First-principles data

Si adatom on Ru(0001) already carrying 11.8 F atoms/nm², 1.02 nm² cell by rev-vdW-DF2 → shortest Si-Ru distance (adsorbate Si, surface Ru) 2.43 Å